Calculated properties

| Compound | Case | Functional | Remark | 0 K thermochemical limit for the reaction [eV] |
|---|---|---|---|---|
| gas-phase ion-pair formation e⁻ + SnMe3(OAc) → SnMe3⁺ + OAc⁻ + e⁻ | - | PBE0-D3(BJ)//ωB97X-D3(BJ) | not checked against measurements | 7.20 |
| the gas-phase dissociative ionization e⁻ + FeF(CO) → FeF⁺ + CO + 2 e⁻ | - | CCSD(T)//ωB97X-D3(BJ) | not checked against measurements | 9.46 |
| gas-phase dissociative electron attachment e⁻ + ZnCl(NMe2) → Zn(NMe2)⁻ + Cl | - | CCSD(T)//ωB97X-D3(BJ) | not checked against measurements | 3.25 |
| gas-phase dissociative electron attachment e⁻ + AsCl2(NEt2) → AsCl(NEt2) + Cl⁻ | - | B2GP-PLYP-D3(BJ)//ωB97X-D3(BJ) | not checked against measurements | -0.24 |
| gas-phase ion-pair formation e⁻ + InCl2(SMe) → InCl2⁻ + SMe⁺ + e⁻ | - | PBE0-D3(BJ)//ωB97X-D3(BJ) | not checked against measurements | 8.61 |
| dissociative electron capture by gaseous CH2ClCH2Cl to give CH2Cl⁻ and CH2Cl | parent molecule: 1,2-dichloroethane | PBE0-D3(BJ)//ωB97X-D3(BJ) | not checked against measurements | 3.05 |
| dissociative electron capture by gaseous HfF2Cl2 to give HfFCl2⁻ and atomic fluorine | - | CCSD(T)//ωB97X-D3(BJ) | not checked against measurements | 5.46 |
| gas-phase dissociative ionization e⁻ + TMDSO → (CH3)2SiHOSiH(CH2)CH3⁺ (rearranged) + H + 2 e⁻ | parent molecule: 1,1,3,3-tetramethyldisiloxane | CCSD(T)//ωB97X-D3(BJ) | not checked against measurements | 9.90 |